With PBEsol, we obtain for a (0001) slab of Au3Sb2 (about 8 Å thick, with platinum in place of the outermost gold) an electron work function of 4.75 eV. Calculations on a (110) film of LaCoPdP2 (about 8 Å thick ({100} on the underlying tetragonal axes), with Ni for the outermost Co) with PBEsol yield an electron work function of 4.03 eV. Calculations on the (11-20) facet of Ba2PdGe [R3m] (film 4.5 angstroms in thickness) with PBEsol yield an electron work function of 2.78 eV. With r2SCAN+SOC, we obtain for the (101) facet of HfTi2Si2 [P4/mbm] (film 9.0 angstroms in thickness) an electron work function of 3.68 eV. Calculations on the (100) facet of CaMnFeSi2 [I-4m2] (film 7.7 angstroms in thickness) with r2SCAN yield an electron work function of 3.97 eV. With LDA, we obtain for the (100) facet of LiO3 [Imm2] (film 4.1 angstroms in thickness) an electron work function of 5.51 eV. Calculations on the (001) surface of Sc5S2 [C2/c] (12.4 Å film) with HSE06 yield an electron work function of 3.36 eV. With HSEsol, we obtain for the (0001) surface of Co4Ni3 [P63/m] (4.0 Å film) (remark: doubtful) an electron work function of 4.39 eV. Calculations on the (10-10) facet of VNiGa [P63/mmc] (film 10.7 angstroms in thickness) with HSE03 yield an electron work function of 5.13 eV. Calculations on the (110) facet of Sc3Pd2Zn [P4/mmm] (film 7.0 angstroms in thickness) with r2SCAN yield an electron work function of 3.65 eV. Calculations on the (100) facet of LaNi2SnP [P4/nmm] (film 6.4 angstroms in thickness) with HSEsol yield an electron work function of 3.52 eV. Calculations on the (10-11) surface of Pd6AuIn8 [R-3] (12.5 Å film) with r2SCAN yield an electron work function of 4.36 eV. Calculations on the (010) facet of Pb4SnSSe4 [C2/m] (film 6.4 angstroms in thickness) with PBEsol yield an electron work function of 4.02 eV. With r2SCAN, we obtain for the (10-10) facet of Pt2Pd7 [P-62m] (film 13.1 angstroms in thickness) an electron work function of 5.42 eV. With rSCAN, we obtain for a (100) film of GaSb (about 14 Å thick, with As for the outermost Sb) (remark: doubtful) an electron work function of 4.45 eV. With HSE12, we obtain for the (0001) facet of VRh3 [P63/mmc] (film 12.8 angstroms in thickness) an electron work function of 5.18 eV. Calculations on the (111) facet of Cs2TaI6 [Fm-3m] (film 19.7 angstroms in thickness) with PBEsol yield an electron work function of 3.88 eV. Calculations on the (10-10) surface of Mg4AuZn3 [R-3m] (6.6 Å film) with LDA yield an electron work function of 4.16 eV. With BLYP, we obtain for the (11-20) facet of Ba2Ga3Si [P-6m2] (film 8.6 angstroms in thickness) an electron work function of 2.21 eV. Calculations on the (010) facet of Ba2Ir2BGe2 [C2/m] (film 10.7 angstroms in thickness) with HSE06 yield an electron work function of 3.45 eV. Calculations on the (100) facet of SrIrSi [P4/nmm] (film 8.2 angstroms in thickness) with HSE06 yield an electron work function of 3.30 eV. Calculations on the (100) facet of Ti3Pt3Ge2Si [Imm2] (film 6.2 angstroms in thickness) with HSE06 yield an electron work function of 4.26 eV. With r2SCAN+SOC, we obtain for the (100) facet of BaAg4Sb2 [P42/mnm] (film 8.5 angstroms in thickness) an electron work function of 4.12 eV. Calculations on the (010) facet of TiV4Cr [C2/m] (film 8.3 angstroms in thickness) with HSE06 yield an electron work function of 4.66 eV.